Task: estimate the PBEsol result for BaAgAl3 (space group I4mm).
Answer: K_0 60 GPa

Q: What does r²SCAN give for Fe2Co7Pd3 (space group Cm) (remark: doubtful: it relaxed to a cell whose proportions differ from the given one's by over 8%)?
A: The average DOS within approximately ±0.4 eV of the Fermi level is 0.711 states/eV per atom, the spin polarization near E_F is -64.77 % and the maximum site-projected spin moment is 3.171 Bohr magnetons.

Q: What does PET-MAD-S 1.6 (machine-learned potential) give for SnCdPb2Se4 (space group No. 65)?
A: The volume per atom is 27.5 Å³ per atom.

Task: estimate the r²SCAN result for Ti7C2N5 (space group No. 12) (pressure: 12 GPa).
Answer: volume per atom 9.3 Å³ per atom